Computed values

Ga3BAs4 [Cm] by HSE → calculated band gap Eg 1.14 eV